HSE06//r2SCAN+rVV10 predicts that the reaction 1/2 H2(g) → H(surface) on clean (2×2) adatom-reconstructed Si(111) surface, with rest atoms, after uptake of 7.8 H atoms/nm² (simulation cell with a 1.53 nm² cross-section parallel to the surface) (remark: r2SCAN+rVV10 missed its lab check on metals; a rebuilt layer, which a real surface needn't reach) has an average ΔE of reaction over the coverage range from zero to the present coverage of -0.98 eV and an average reaction energy from 5.2 per nm² to this coverage of -0.95 eV. rev-vdW-DF2//r2SCAN+rVV10 predicts that the reaction 1/2 H2(g) → H(surface) on bare Al(100) following hydrogen adsorption, 9.4 × 10¹⁴ cm⁻² H added (simulation cell with a 1.27 nm² cross-section parallel to the surface) (remark: r2SCAN+rVV10 missed its lab check) has an average ΔE of reaction over the coverage range from zero to the present coverage of 0.02 eV and an average reaction energy from 6.3 per nm² to this coverage of 0.00 eV.